Calculated properties

| formula | symmetry | case | experimental value | method | calculated bandgap energy [eV] |
|---|---|---|---|---|---|
| Sn3Si2GeO12 | P2, no. 3 | - | - | r2SCAN | 2.73 |
| Ti2CS | P63/mmc, no. 194 | (11-20) surface plane, film 6.3 angstroms in thickness | bulk Ti2CS (MAX phase, P63/mmc): band gap 0 eV (a metal, no gap) | r2SCAN | 0.00 |